Simulation summary

| Formula | Case | Theory | Remark | C 1s core-level shift relative to C bonded to 3 H and one N in gas-phase CpHf(NMe2)3 [eV] |
|---|---|---|---|---|
| α-cristobalite SiO₂ (101) with silanol number αOH = 4.9 nm⁻² (single silanols) | C atom (in C10H18HfNO; bonded to 3 H and N; one of 2 alike) of the adsorbed product of the step O-Hf(C5H5)(NMe2)2* + iPrOH → O-Hf(C5H5)(NMe2)(OiPr)* + HNMe2 (earlier: HfCp(NMe2)3 binds at O-H and loses NMe2 as HNMe2), θ = 0.61 nm⁻² | PBEsol ΔSCF on r²SCAN+rVV10 geometries | not checked against measurements; the product may have lower forms | 0.07 |